DFT results

DFT (r2SCAN) predicts that Cs3TlIn2O6 [C2/m, no. 12] has a formation energy of -1.44 eV/atom.
vdW-DF-C09 gives CoC2N2S2 [P-1, no. 2] (remark: doubtful: it includes the strain energy of another functional's geometry) a formation energy of 0.14 eV/atom. Measurements on CoC2N2S2 (C2/m) find a formation enthalpy of 24.2 kcal/mol (298 K, thiocyanate).
DFT (r2SCAN) predicts that ordered Cs1.5Rb0.5NaP [P3m1, no. 156] has a formation energy of -0.36 eV/atom.
WC gives ordered MgHf0.5Ti0.5N2 [P2/m, no. 10] (remark: doubtful: it includes the strain energy of another functional's geometry) a formation energy of -1.76 eV/atom.
hybrid DFT (HSE06) predicts that ordered Ti0.5Hf0.5B [Amm2, no. 38] has a formation energy of -0.83 eV/atom.
SOGGA predicts that HfSn4S6Se4 [P3m1, no. 156] (remark: doubtful: it includes the strain energy of another functional's geometry) has a formation energy of -0.60 eV/atom.
MACE-MPA-0 (machine-learned potential) gives Ge7STe6 [R-3m, no. 166] a formation energy of -0.10 eV/atom.
DFT (LDA) gives KAgSe [P63/mmc, no. 194] (remark: doubtful: it includes the strain energy of another functional's geometry) a formation energy of -0.65 eV/atom.
optPBE-vdW predicts that CuNb2S6 [P-1, no. 2] has a formation energy of -0.71 eV/atom.
hybrid DFT (HSE06) gives Rh2AgIn [P4/mmm, no. 123] a formation energy of -0.15 eV/atom.
DFT (r2SCAN) gives Zn2ScPd2 [C2/m] a formation energy of -0.66 eV/atom.
PET-OMAD-S (machine-learned potential) predicts that ordered Ge0.5Si1.5C3 [Cm, no. 8] has a formation energy of 0.49 eV/atom.
MS-PBEl predicts that ordered Hf0.8Zr0.2SSe [P3m1, no. 156] (remark: doubtful: it includes the strain energy of another functional's geometry) has a formation energy of -1.44 eV/atom.
DFT-PBEsol gives K3TlBr4 [Pm-3m, no. 221] a formation energy of -1.61 eV/atom.
DFT (r2SCAN) gives Hf2ZrLiN [P4/mmm, no. 123] a formation energy of -0.60 eV/atom.
DFT (LDA) predicts that TaRh2Cu [Fm-3m] has a formation energy of -0.46 eV/atom.